First-principles data

1. α-cristobalite SiO2(101) surface with 4.9 single silanol groups/nm², reaction O-H* + Si(OMe)4 + H2O → O-Si(OMe)3* + MeOH + H2O (first ligand exchange), 1.63 nm² supercell: HSE06-D3(BJ)//r2SCAN+rVV10 with a ωB97M-V cluster correction (remark: r2SCAN+rVV10 missed its lab check on barriers; the saddle covers only part of the step) activation energy from the adsorbed state 1.32 eV, ΔE‡ relative to separated reactants -0.55 eV, reverse energy barrier from the product state before desorption 1.30 eV
2. unpassivated Si(100) p(2×2) surface with buckled dimers, reaction Ti(NMe2)4 → Ti(NMe2)3* + NMe2* (dissociative adsorption), 1.18 nm² surface cell: RPBE//r2SCAN+rVV10 (remark: r2SCAN+rVV10 missed its lab check on barriers; a lower path may exist; crowded by its periodic images) activation energy from the adsorbed state 0.33 eV
3. slab of Ge(110) whose top-layer atoms are each capped with one H, etch step Cl2(g) → Cl (on a further Ge) + Cl (on the site's own Ge), with the surface's Ge-Ge and Ge-Ge parted, and Ge-H formed (the first reaction of Cl2 near the Ge-Ge chain bond of (*Ge)(*GeH)2GeH), 1.36 nm² surface cell: RPBE//r2SCAN+rVV10 (remark: r2SCAN+rVV10 missed its lab check on barriers; a lower path may exist; another bond may react more easily) activation energy from the adsorbed state 0.66 eV, E(TS) − E(separated reactants) 0.67 eV, backward barrier 1.59 eV
4. 2×1 dimer-reconstructed diamond(100) surface, one H per dimer atom, etch step (*C)2(*CH)CH + H(g) → (*C)2CH2 + *CH• (H• breaking the C-C dimer bond), 1.01 nm² surface cell: r2SCAN+rVV10 (remark: this method missed its lab check on barriers; semilocal DFT tends to lower or remove radicals' barriers) activation energy from the adsorbed state 1.45 eV, energy of the transition state relative to the isolated reactants 1.36 eV, barrier height for the reverse reaction 2.21 eV, overall barrier height, max(Ej − Ei) for state j after state i 1.45 eV
5. clean alpha-Al2O3 (0001), reaction BCl3 → BCl2* + Cl* (dissociative adsorption), 1.37 nm² surface cell: HSE06-D3(BJ)//r2SCAN+rVV10 (remark: r2SCAN+rVV10 missed its lab check on barriers) activation energy from the adsorbed state 0.10 eV, apparent activation energy (TS relative to the separated reactants) -2.03 eV
6. (10-10) surface of AlN with one OH bonded to each outermost aluminum atom and one H to each outermost nitrogen atom, etch step *Al + *OH + HF(g) + NH3(g) → *Al-F + H2O(g) + NH3(g) (HF turning OH into H2O, with NH3 as the proton's relay), 0.93 nm² surface cell: rev-vdW-DF2//r2SCAN+rVV10 (remark: not checked against measurements; a higher saddle may lie on the way; the saddle covers only a later part of the step; the surface is metastable, as it has a lower form) reaction barrier relative to the initial structure of the pathway 0.46 eV, E(TS) − E(separated reactants) -0.97 eV, overall energy barrier (largest increase from any state to a subsequent one, including desorption) 1.03 eV
7. β-Si3N4(0001) with 6.0 Si-H and 6.0 NH per nm², etch step (*N)2(*NH)SiH + HF(g) + H2O(g) → (*N)2SiHF···*NH2 + H2O(g) (HF adding across the Si-N back bond (to *NH), with H2O as the proton's relay), 1.50 nm² cell: rev-vdW-DF2//r2SCAN+rVV10 (remark: r2SCAN+rVV10 missed its lab check on barriers; a lower path may exist) activation energy from the adsorbed state 1.04 eV, E(TS) − E(separated reactants) 0.11 eV, backward activation energy Ea,b (adsorbed products as reference) 0.41 eV
8. Cl-covered Ge(001)-2×1, reaction SiH2(g) + Cl* → SiH2Cl* (insertion in a surface bond) at a surface Sn atom next to Ge, 2.56 nm² cell: RPBE//r2SCAN+rVV10 (remark: not checked against measurements; a lower path may exist) activation energy from the adsorbed state 0.34 eV, reverse activation barrier Ea(rev) 1.92 eV
9. β2(2×4) GaAs (001) slab with an otherwise bare surface, reaction AsHC(CH3)3* → AsH* + H* + CH2C(CH3)2(g) (β-hydride elimination; the group's β H atom goes to a surface Ga atom that is two bonds from its site) at a threefold atom at the trench's edge and the dimer atom that it bears (Ga-AsHC(CH3)3 and As-H), 2.55 nm² surface cell: rev-vdW-DF2//r2SCAN+rVV10 (remark: not checked against measurements; a lower path may exist; the reference surface relaxed to a lower form) activation barrier 2.50 eV, barrier for the back reaction out of an intermediate 1.14 eV
10. (0001) facet of LaF3, ligand transfer F* + HI → I* + HF, which hands I to a top La atom (originally bonded to 9 F), 1.33 nm² surface cell: ωB97M-V//r2SCAN+rVV10 (remark: r2SCAN+rVV10 missed its lab check on barriers; a higher saddle may lie on the way; a lower path may exist; other bonds change too; the saddle may be that of another motion) activation energy from the adsorbed state -0.01 eV, energy of the transition state relative to the isolated reactants -0.29 eV, transition-state energy relative to the adsorbed products 0.43 eV
11. non-crystalline CaMgSi2O6, reaction Ca-O + H2 → Ca-H + H-O of one molecule with one Ca-O bond, at one 2.45 Å bond picked for a low product, with the attacked Ca bonded to 5 O, and the leaving O to 1 Si, 1 Mg and 1 Ca at angles of 98° and 137° to the bond: r2SCAN on r2SCAN+rVV10 geometries (remark: barely checked against measurements; a learned potential made the glass; other bonds change too; probably about 0.2 eV too low, to judge by coupled cluster on molecules; the search is unsure in glasses with a metal; includes the molecule's move from another atom, where it may react more easily) transition-state energy above the molecule's lowest state beside the bond 0.98 eV
12. amorphous Ga2O3, reaction Ga-O + NH3 → Ga-NH2 + H-O of one molecule with one Ga-O bond, at the bond with the lowest transition state found: rev-vdW-DF2 on r2SCAN+rVV10 geometries (remark: barely checked against measurements; a learned potential made the glass; probably about 0.2 eV too low, to judge by coupled cluster on molecules; the search is unsure in glasses with a metal; the attacked bond doesn't fully break) transition-state energy above the molecule's lowest state beside the bond 0.91 eV
13. hydroxylated hexagonal La2O3(0001), with 10.0 OH per nm², reaction O-ZrCl3* + H2O → O-ZrCl2(OH)* + HCl (co-reactant's ligand exchange; following O-H* + ZrCl4 → O-ZrCl3* + HCl; the grafted Zr is bonded to one O and two OH of the surface), 1.20 nm² cell: rev-vdW-DF2//r2SCAN+rVV10 (remark: r2SCAN+rVV10 missed its lab check on barriers; the barrier may be largely the molecule's release from another site) activation energy from the adsorbed state 1.05 eV, apparent activation energy (TS relative to the separated reactants) 0.18 eV, barrier for the back reaction out of an intermediate 0.22 eV, overall energy barrier including desorption (largest rise from any state to a later one) 1.45 eV
14. bare Si0.5Ge0.5(100), with buckled dimers (p(2×2)), etch step (*Ge)2(*SiCl)GeCl → the surface without it + GeCl2(g) (GeCl2 leaving, with its neighbour's Cl; once the site has reacted with 1 Cl2), 1.22 nm² cell: HSE06-D3(BJ)//r2SCAN+rVV10 (remark: r2SCAN+rVV10 missed its lab check on barriers; for the first to leave a perfect terrace; one random arrangement of the alloy; the products lie above the transition state; the saddle covers only part of the step; the saddle may be that of another motion) energy barrier 2.81 eV, overall energy barrier (largest increase from any state to a subsequent one, including desorption) 5.08 eV
15. bare GaSb(110), etch step (*Cl)(*SbH)GaCl2 → the surface without it + GaCl3(g) (GaCl3 leaving; once the site has reacted with 3 HCl), 1.58 nm² cell: ωB97M-V//r2SCAN+rVV10 (remark: not checked against measurements; no saddle was found) activation barrier 1.45 eV
16. fluorinated bixbyite In2O3(111) with 3.4 F/nm², ligand transfer F* + AlCl(CH3)2 → CH3* + AlFCl(CH3), which hands CH3 to a top In atom (originally bonded to 3 O and 3 F), 1.78 nm² surface cell: HSE06-D3(BJ)//r2SCAN+rVV10 (remark: r2SCAN+rVV10 missed its lab check on barriers; a higher saddle may lie on the way; the barrier may be largely the molecule's release from another site; the reagent may bind far more strongly at the surface's O) activation energy from the adsorbed state 1.77 eV, overall barrier including desorption (largest rise from any state to a later one) 3.11 eV
17. InP(110) surface without adsorbates, reaction GaCl3(g) → GaCl2* + Cl* (dissociative adsorption; GaCl2 goes to the P atom and Cl to the In atom) at two bonded surface atoms (bare In and bare P), 1.47 nm² surface cell: ωB97M-V//r2SCAN+rVV10 (remark: r2SCAN+rVV10 missed its lab check on barriers) activation energy from the adsorbed state 0.83 eV, apparent activation energy (TS relative to the separated reactants) -1.70 eV, reverse activation barrier Ea(rev) 0.28 eV
18. non-crystalline Hf2Si2O5N2, reaction Si-O + HCl → Si-Cl + H-O of one molecule with one Si-O bond, a single 1.61 Å bond, picked for its low TS energy, between the attacked Si (bound to 3 O, 1 N) and the leaving O (bound to 2 Si, bond angle 176°): rev-vdW-DF2 on r2SCAN+rVV10 geometries (remark: barely checked against measurements; a learned potential made the glass; probably about 0.2 eV too low, to judge by coupled cluster on molecules; the search is unsure in glasses with a metal; includes the molecule's move from another atom, where it may react more easily; the attacked bond doesn't fully break; a higher saddle may lie on the way) transition-state energy above the molecule's lowest state beside the bond 0.69 eV
19. non-crystalline ZrSiO4, reaction Zr-O + NH3 → Zr-NH2 + H-O of one molecule with one Zr-O bond, for the bond that gave the lowest TS in the search: PBE0-D3(BJ) on r2SCAN+rVV10 geometries (remark: barely checked against measurements; a learned potential made the glass; probably about 0.2 eV too low, to judge by coupled cluster on molecules; the search is unsure in glasses with a metal; the attacked bond doesn't fully break) transition-state energy above the molecule's lowest state beside the bond 0.79 eV
20. non-crystalline InGaZnO4, reaction Ga-O + CH3OH → Ga-OCH3 + H-O of one molecule with one Ga-O bond, one scissile bond of 1.84 Å chosen for a low-energy product, 4 O around the attacked Ga, 2 Ga and 1 Zn around the leaving O at 111° and 123° to the scissile bond: r2SCAN+rVV10 (remark: barely checked against measurements; a learned potential made the glass; other bonds change too; probably about 0.2 eV too low, to judge by coupled cluster on molecules; the search is unsure in glasses with a metal; includes the molecule's move from another atom, where it may react more easily) transition-state energy above the molecule's lowest state beside the bond 0.76 eV
21. pristine MgO(100), etch step COF2(g) → COF (on 1 Mg and 1 O) + F (on 2 Mg), with the surface's Mg-O parted (COF2 breaking its C-F bond), 1.41 nm² surface cell: HSE06-D3(BJ)//r2SCAN+rVV10 (remark: not checked against measurements; a lower path may exist; the path starts from an adduct; the saddle covers only a later part of the step; the saddle may be that of another motion) reaction barrier relative to the initial structure of the pathway 0.73 eV, E(TS) − E(separated reactants) -0.72 eV
22. hydroxylated m-HfO2(-111) slab carrying 2.3 terminal OH and 2.3 bridging OH groups per square nanometre, reaction O-H* + AlHMe2 → O-AlMe2* + H2 (first ligand exchange), 1.31 nm² supercell: RPBE//r2SCAN+rVV10 (remark: r2SCAN+rVV10 missed its lab check on barriers) activation energy from the adsorbed state 0.62 eV, ΔE‡ relative to separated reactants -0.51 eV, reverse energy barrier from the product state before desorption 1.54 eV
23. non-crystalline SiO2 with 1 mol of OH per 6 mol of Si (simulation cell Si36O75H6), reaction Si-OH + CH3OH → Si-OCH3 + H2O of one molecule with one Si-OH bond, averaged over 3 representative bonds: rev-vdW-DF2 on r2SCAN+rVV10 geometries (remark: barely checked against measurements; the glass is a bond-switching model; probably about 0.2 eV too low, to judge by coupled cluster on molecules; at some sites a higher saddle may lie on the way; at some sites it includes the molecule's move from another atom, where it may react more easily) transition-state energy above the molecule's lowest state beside the bond 1.39 eV
24. otherwise clean InN(10-10) surface, reaction C2H5* → H* + C2H4(g) (β-hydride elimination; the group's β H atom goes to a surface N atom that is three or more bonds from its site) at two bonded surface atoms (In-C2H5 and N-H), 1.61 nm² surface cell: r2SCAN+rVV10 (remark: not checked against measurements) activation barrier 1.16 eV, energy barrier of the reverse surface reaction, from adsorbed products 1.07 eV